When a defect pair of C at the S position and Re at the Mo position in 2H-moly disulfide (space group #194) (2H polytype, at the measured lattice, charge +1, Cs symmetry, local vibrational mode: the highest of 3) is calculated with DFT-HSE06, the harmonic wavenumber is 648 cm-1. We ran DFT-r2SCAN on Cu substituting for Co at the Σ9 (221)[1-10] symmetric tilt grain boundary in fluorite CoSi2 (one solute atom per 1.27 nm²) (remark: not checked against measurements) and found that its Rice-Wang change in the work of separation per solute atom (negative if embrittling) (solute at its most stable site on either fracture surface) is -0.66 eV, its change in the work of separation per area (solute at its most stable site on either fracture surface) is -0.08 J/m² and its free-surface segregation energy from a substitutional site in bulk CoSi2 (negative if bound) (solute at its most stable site on either fracture surface) is -0.71 eV. We ran DD-r²SCAN on a defect pair of Ga at the Al position and H at an interstitial site in alpha-aluminum(III) oxide (overall spin moment 1 μB when the defect charge is -2, 0 μB when it is -3, metastable arrangement when it is -2) (remark: it has rearranged away from the named sites; the pair isn't bound at some charges; such barriers missed their lab check, and real ones can be far lower) and found that its classical capture barrier from the configuration-coordinate curves (electron capture at charge -2) is 0.01 eV and its Marcus capture barrier (electron capture at charge -2) is 0.01 eV. We ran DFT-PBEsol on adsorbed atomic P on the (111) surface of Cu (space group Fm-3m) (unreconstructed, with the B step (close-packed, with a triangular microfacet), on the vicinal (332) surface with terraces 11.7 Å wide, one P per 7.6 Å of step, with P at the step, bonded to 1 Cu of the step's foot, 2 Cu of the step's edge and 2 Cu of the terrace) (remark: converged only to about 0.04 eV) and found that its change in the work function from the clean surface's is 0.20 eV. We ran all-electron r²SCAN ΔSCF on r²SCAN+rVV10 geometries on an F atom (bonded to B; one of 3 alike) of gaseous boron trifluoride (BF3) (free molecule) and found that its core-level F 1s binding-energy shift (relative to F bonded to H in gaseous HF) is 0.48 eV. When the surface reaction H2O2_ads → OOH_ads + H_ads on Rh(111) with 11.9 × 10¹⁴ cm⁻² of preadsorbed O (cell cross-section 1.01 nm^2) is calculated with optB88-vdW//rev-vdW-DF2 (remark: not checked against measurements; the layer rearranges into a higher form than its reference, and a lower one may exist; an adsorbed state may be short-lived), the reaction energy (each species adsorbed separately) is 1.08 eV. When an In atom (bonded to 6 O; 3.74 Å from the defect) at an O vacancy holding two H (charge +2; as one H on metal and a hydroxyl; the missing O was bonded to 1 In, 1 Ga and 2 Zn; nearest metals Zn at 2.0 Å, Zn at 2.0 Å, In at 2.2 Å, Ga at 2.4 Å and Zn at 3.4 Å) in amorphous In-Ga-Zn oxide (In:Ga:Zn = 1:1:2) is calculated with LAK on r²SCAN geometries (remark: such values missed their lab check, which had only other elements; a learned potential made the glass), the quadrupole coupling C_Q of ¹¹⁵In is 165 MHz. When a defect pair of C at the O position and Y at the Zr position in ordered Hf0.5Zr0.5O2 (space group #7) (atomically ordered alloy, global-minimum geometry for each charge state q) is calculated with DFT-HSE06 (remark: not checked against measurements), the relaxation volume (charge +2, Fermi level at the valence band top) is 12.7 Å³ and the relaxation volume (charge +2, Fermi level at the conduction band bottom) is 16.2 Å³. We ran DFT-r2SCAN on the N_O defect in a-In-Ga-Zn-O with a cation ratio of In:Ga:Zn = 1:2:1 (charge +1, as N bonded to an O, with O bonded to Ga at 2.00 Å, Ga at 2.02 Å, and N bonded to Ga at 1.93 Å, Ga at 1.94 Å, In at 2.19 Å) (remark: a learned potential made the glass) and found that its O-N bond length is 1.506 Å, its highest harmonic wavenumber of the defect's atoms, with the host held is 801 cm-1, its Bader charge of that O is -0.90 e and its Bader charge of that N is -0.90 e. We ran HSE06 ΔSCF on r²SCAN+rVV10 geometries on a surface Ti atom (bonded to 5 O, and to Cl of the adsorbate; 1.3 Å below the adsorbate-free surface's top heavy atom; one of 3 alike) beside the adsorbed product of the step TiCl4 → TiCl3* + Cl* on bare r-TiO2(110) (rutile phase) (at a coverage of 0.87/nm²) (remark: its lab check passed, but had no case like this; the product may have lower forms; less sure, as electrons probably drifted into a level that the hole pulls down; less sure for a transition metal in a compound) and found that its core-level Ti 2p3/2 binding-energy shift (relative to the substrate's own line) is 0.17 eV. We ran HISS on interstitial H near the interface of SiO2 on the polar faces of Al0.25Ga0.75N (3.4 Å into the Al0.25Ga0.75N from interface 1, the metal face, (0001), of Al0.25Ga0.75N against SiO2, bonded to 1 N at charge +1, bonded to 2 Al + 1 Ga at charge -1) (remark: one site in one model; its depth differs with its charge; the same calculation in HSE06 missed its lab check) and found that its transition level above valence band of Al0.25Ga0.75N (+1/-1) is 3.24 eV. When Ce at the W position in tungstia (space group #14) (each chemical potential set to the energy per atom of the pure element) is calculated with rev-vdW-DF2 with HSE06 band edges (remark: not checked against measurements), the formation energy with Fermi level in mid gap is 1.02 eV and the most stable charge with Fermi level in mid gap is -2 e.